First-principles data

DFT-r2SCAN gives the (100) surface of tin molybdenum oxide (SnMoO4) in I4_1md, #109 (terminated by O over SnMoO2) a tensile surface stress averaged over directions of 1.1 N/m.
DFT-r2SCAN predicts that the (0001) surface of Ba6NiPd in P-31c (ending in half a plane of Pd over 3 Ba) has a tensile surface stress averaged over directions of -0.2 N/m.
r²SCAN+rVV10 predicts that the (110) surface of HoPo in Fm-3m (ending in HoPo over HoPo) has a tensile surface stress averaged over directions of 1.3 N/m.
DFT-r2SCAN predicts that the (11-22) surface of barium platinum tantalum oxide (BaPtTaO6) in P312, #149 (terminated by O over 2 O) has a tensile surface stress averaged over directions of 0.3 N/m.
DFT-r2SCAN predicts that the (10-1) surface of calcium bismuth rhodium oxide (CaBi2RhO6) in P2_1/c, #14 (terminated by 2 O over O) has a tensile surface stress averaged over directions of 0.7 N/m.
DFT-r2SCAN gives the intermetallic PtZn2Ga(10-10) surface in P6_3/mmc, #194 (terminated by half a layer of Ga over PtZn2) a tensile surface stress averaged over directions of 1.9 N/m.
DFT-r2SCAN gives the intermetallic Ag3Sn(001) surface in I4/mmm, #139 (terminated by half a layer of AgSn over 2 Ag) a tensile surface stress averaged over directions of 0.5 N/m.
DFT-r2SCAN predicts that the (010) surface of lanthanum indium silicide (La2InSi2) in Pbam, #55 (terminated by La over Si) has a tensile surface stress averaged over directions of 0.7 N/m.
DFT-r2SCAN gives the V3AsTe3(10-10) surface in P6_3/m, #176 (terminated by Te over V) a tensile surface stress averaged over directions of 0.3 N/m.
DFT-r2SCAN predicts that the (010) surface of yttrium cobalt silicide (Y2Co3Si5) in Ibam, #72 (terminated by Si over YCo) has a tensile surface stress averaged over directions of 1.1 N/m.
r²SCAN+rVV10 gives the (011) surface of SrAl2Te2Se2 in Cccm (ending in TeSe over SrAl2) a tensile surface stress averaged over directions of 0.9 N/m.
DFT-r2SCAN predicts that the alpha′-Ga2S3(010) surface in Cc, #9 (terminated by Ga over GaS3) has a tensile surface stress averaged over directions of -0.2 N/m.
r²SCAN+rVV10 gives the (001) surface of barium gallium selenide (BaGa2Se4) in Cccm, #66 (terminated by half a layer of Ba over Se) a tensile surface stress averaged over directions of -0.1 N/m.
DFT-r2SCAN gives the CuGe2As3(010) surface in Cc, #9 (terminated by CuGeAs2 over Ge2As2) a tensile surface stress averaged over directions of -0.1 N/m.
DFT-r2SCAN gives the (10-10) surface of Ti6Si2B in P-62m (ending in Ti over Si) a tensile surface stress averaged over directions of 0.7 N/m.
DFT-r2SCAN gives the (101) surface of LaCoSb2 in P4/nmm (ending in Sb over CoSb) a tensile surface stress averaged over directions of 0.8 N/m.
DFT-r2SCAN gives the (11-24) surface of CaHgPb in P63/mmc (ending in CaHgPb over CaHgPb) a tensile surface stress averaged over directions of 0.7 N/m.
DFT-r2SCAN gives the intermetallic Sc4RuPt3(001) surface in P4/mmm, #123 (terminated by half a layer of Pt over Sc, Pt, Sc and Ru) a tensile surface stress averaged over directions of 1.8 N/m.
DFT-r2SCAN gives the (110) surface of gadolinium scandium oxide (Gd3ScO) in Pm-3m, #221 (terminated by half a layer of GdScO over 2 Gd) a tensile surface stress averaged over directions of 0.2 N/m.
DFT-r2SCAN gives the intermetallic CaYAu2Ga4(100) surface in Amm2, #38 (terminated by half a layer of CaAu over Ga) a tensile surface stress averaged over directions of 1.1 N/m.
DFT-r2SCAN predicts that the (201) surface of MnNi6Ge in P4/mmm (ending in MnNi6Ge over MnNi6Ge) has a tensile surface stress averaged over directions of 2.2 N/m.
DFT-r2SCAN predicts that the orthorhombic perovskite SrOsO3(001) surface (terminated by 2 O over O) has a tensile surface stress averaged over directions of 2.0 N/m.
DFT-r2SCAN predicts that the (10-11) surface of Ir2Al5 in P63/mmc (ending in half a plane of Al over Al and 2 Ir) has a tensile surface stress averaged over directions of 1.8 N/m.
DFT-r2SCAN predicts that the (100) surface of strontium ruthenium oxide (Sr2Ru3O8) in C2/m, #12 (terminated by Sr over 4 O) (remark: The ionisation energy lies outside the usual range, so it may be wrong) has a tensile surface stress averaged over directions of -0.7 N/m.
r²SCAN+rVV10 gives the InTeS(001) surface in P2_1/c, #14 (terminated by InTeS over InTeS) a tensile surface stress averaged over directions of 0.7 N/m.
DFT-r2SCAN predicts that the intermetallic Nd2Zn5Sn(100) surface in Cmcm, #63 (terminated by Nd2Zn5Sn over Nd2Zn5Sn) has a tensile surface stress averaged over directions of 1.3 N/m.
r²SCAN+rVV10 predicts that the (001) surface of Cs2GeSe4 in C2/m (ending in Se over Cs) has a tensile surface stress averaged over directions of 0.1 N/m.
DFT-r2SCAN predicts that the beta′-AgZn(100) surface (terminated by half a layer of Zn over Ag) has a tensile surface stress averaged over directions of 1.2 N/m.
DFT-r2SCAN gives the intermetallic YbNi(001) surface in Pnma, #62 (terminated by YbNi over YbNi) a tensile surface stress averaged over directions of 0.8 N/m.
DFT-r2SCAN gives the intermetallic MoRu6Al5(011) surface in Immm, #71 (terminated by half a layer of Al over Ru, Al, Ru, Al, Ru and Mo) a tensile surface stress averaged over directions of 1.5 N/m.
r²SCAN+rVV10 gives the Cs3SbS3(210) surface in P2_13, #198 (terminated by Cs over 2 S) a tensile surface stress averaged over directions of 0.0 N/m.
DFT-r2SCAN predicts that the FeB-type TiB(001) surface (terminated by Ti over B) has a tensile surface stress averaged over directions of 1.7 N/m.